Calculated properties

With RPBE//rev-vdW-DF2, we obtain for the reaction Ir(EtCp)(chd)* + O* → Ir(cyclo[CH2CHCHCHCHCH])(EtCp)* + OH* on Ir(111) precovered with 7.4 O per nm² (1.61 nm² cell, chd: 1,3-cyclohexadiene) (remark: includes a transfer of charge that depends on the cell, and is probably overstated; an adsorbed state may be short-lived; the barrier may be too high, as the path starts above the reactants' lowest state) an activation barrier from reactants adsorbed at infinite separation of 0.80 eV. With GGA-PBEsol, we obtain for Rh_2 cluster on Si(100)-(2×1) with Cl on both dimer atoms, one apiece (lowest-energy structure found, surface reactions included) (remark: the same calculation in r2SCAN+rVV10 missed its lab check; an atom lies within the surface; it reacts with the surface, and a lower structure may well be missing) an island binding energy per atom with respect to well-separated adatoms (> 0 if bound) of 0.22 eV, an E_form per atom (vs. bulk metal) of 0.35 eV and an average binding energy per atom of the supported cluster, free-atom reference (positive = bound) of 6.33 eV. With HSE06 on r2SCAN+rVV10 geometries, we obtain for polar orthorhombic (Pca21) Hf0.5Zr0.5O2 with La on 6.25% of the cation sites, Si on 3.12% of the cation sites and compensating vacancies on 1.56% of the O sites (stress-free, one quasi-random Zr15Hf14La2SiO63 cell, uniform polarization reversal with the polar and spacer layers swapping roles) (remark: not checked against measurements; includes an atom's hop to another site) an energy barrier to polarisation reversal, ΔEb of 57.5 meV per formula unit. With rev-vdW-DF2//r2SCAN+rVV10, we obtain for the etch step *MoI + *I → MoI2(g) (the Mo is an adatom, and takes I from the terrace) on Mo(110) with 0.9 I per nm² on its terrace (1.12 nm² cell) (remark: not checked against measurements) a reaction energy excluding product desorption of 0.10 eV. Calculations on F_O in amorphous In-Zn oxide (In:Zn = 2:1) (in place of an O atom that had three In nearest neighbors at 2.04, 2.05 and 2.11 Å) with r²SCAN (remark: a learned potential made the glass; not checked against measurements; one site in one model) yield a ΔE for filling V_O with ½F2 (q = 0 → +1, EF = E_CBM, negative if favorable) of -4.46 eV and a ΔE for filling V_O with ½F2 (q = +2 → +1, EF = E_CBM, negative if favorable) of -3.91 eV. Calculations on the dissociation of adsorbed CO into C and O adatoms on Ru(0001) at an initial O coverage of 11.8 nm⁻² (A = 1.02 nm²) with optB88-vdW//rev-vdW-DF2 (remark: the same calculation in rev-vdW-DF2 missed its lab check on clean surfaces' barriers) yield a forward barrier Ea,fwd, referenced to the adsorbed reactant of 4.02 eV, a reverse barrier height, Eb,rev, from products at infinite separation on the surface of 1.68 eV, a transition-state energy referenced to the vapor-phase reactant of 2.40 eV and a difference in gas-referenced transition-state energy between the covered and clean surfaces (covered − clean) of 2.26 eV. With rev-vdW-DF2, we obtain for the band of the umbrella of SiH3 bonded to Si (one mode per cell) at the reacting site after the step Si2H6(g) → Si2H5* + H* (at two bonded surface atoms (bare Ge and bare Ge)) on Ge(110) covered with hydrogen except at the reacting site (simulation cell of 1.4 nm²) (remark: not checked against measurements; the product may have lower forms) a per-cell infrared absorption intensity for light polarized normal to the surface of 28 km/mol. Calculations on the etch step CH3Cl(g) → CH3 (on 1 Al and 1 N) + Cl (on 1 Al) (CH3Cl breaking its C-Cl bond) on adsorbate-free AlN(10-10) (in-plane cell area of 0.93 nm²) with transition-state theory on HSE06-D3(BJ)//r2SCAN+rVV10 (remark: not checked against measurements) yield a log10 of the forward rate per vacant site (s⁻¹) from the gas at a reactant partial pressure of 1 Torr and 250 °C of -1.5, a log10 of the forward rate per vacant site (s⁻¹) from the gas at a reactant partial pressure of 1 Torr and 600 °C of 0.2, a decadic logarithm of the barrier-crossing rate constant in s⁻¹ from the adsorbed state at 25 °C of -10.5, a decadic logarithm of the barrier-crossing rate constant in s⁻¹ from the adsorbed state at 250 °C of -0.7 and a decadic logarithm of the barrier-crossing rate constant in s⁻¹ from the adsorbed state at 600 °C of 4.6. With optB88-vdW//rev-vdW-DF2, we obtain for the reaction of adsorbed AlCl with adsorbed H to give adsorbed Al and adsorbed HCl on the Al/Ir-terminated (110) surface of IrAl (remark: the same calculation in rev-vdW-DF2 missed its lab check; the top lies below the separated reactants or products) an activation barrier from reactants adsorbed at infinite separation of 2.39 eV. Calculations on the Se interstitial defect inside an unsupported 2H-WSe2 monolayer with 4% in-plane biaxial tensile strain with dielectric-dependent range-separated hybrid r2SCAN (remark: such values missed their lab check) yield a (+2/+1) CTL above the VBM of -0.03 eV, a (+2/+1) CTL below the CBM of 1.98 eV and a (+2/+1) transition level referenced to vacuum of -5.87 eV. Calculations on gaseous CuCl(C2H4) (name: chloro(ethylene)copper) with ωB97M-V//ωB97X-D3(BJ) (remark: not checked against measurements) yield an IE_v of 9.51 eV, an EA_v of 0.12 eV, an EA_ad of 0.49 eV and an anion vertical electron detachment energy (VEDE) of 1.31 eV. Calculations on the gas-phase dissociative ionization e⁻ + GaMeF → GaF + CH3⁺ + 2 e⁻ with PBE0-D3(BJ)//ωB97X-D3(BJ) (remark: not checked against measurements) yield a thermochemical onset at 0 K of 10.77 eV. With HSE06-D3(BJ)//r2SCAN+rVV10, we obtain for tricarbonyl(trimethylenemethane)ruthenium adsorbed on a full inhibitor layer of aniline (bound by aniline + OH* → C6H6N* + H2O; 2.3 per nm²) on hydroxylated monoclinic ZrO2(-111), with 4.5 bridging OH per nm² (1.33 nm² cell) (remark: not checked against measurements) a ΔE_ads for the molecularly adsorbed state (negative = stable) of -0.90 eV. Calculations on an interstitial I atom (I_i) in Rh (rhodium) in Fm-3m, #225 (energetically preferred site, I with 6 neighboring Rh) with r²SCAN yield a ħω_min of the three I normal modes (frozen host) of 31 meV, a second-lowest of the three local vibrational mode energies of I (host atoms fixed) of 31 meV and an energy of the highest of the three local vibrational modes of I in a frozen host lattice of 31 meV. Calculations on gaseous TeHI⁺ (doublet, cation of: hydridoiodotellurium) with ωB97X-D3(BJ) yield a harmonic vibrational frequency of mode 1 of 3 (ascending order) of 267 cm⁻¹, a harmonic vibrational frequency of mode 2 of 3 (ascending order) of 660 cm⁻¹ and a harmonic vibrational frequency of mode 3 of 3 (ascending order) of 2184 cm⁻¹. Calculations on a free pair of neutral molybdenum and lanthanum atoms (lowest-lying state found, measured from the free-atom dissociation limit) with scalar-relativistic PBE0 (remark: not checked against measurements) yield an interatomic potential energy U(r) at r = 1.4 Å of 39.40 eV, an interatomic potential energy U(r) at r = 1.5 Å of 23.05 eV, an interatomic potential energy U(r) at r = 1.6 Å of 12.60 eV, an interatomic potential energy U(r) at r = 1.8 Å of 2.063 eV, an interatomic potential energy U(r) at r = 2 Å of -1.642 eV and an interatomic potential energy U(r) at r = 2.2 Å of -2.468 eV.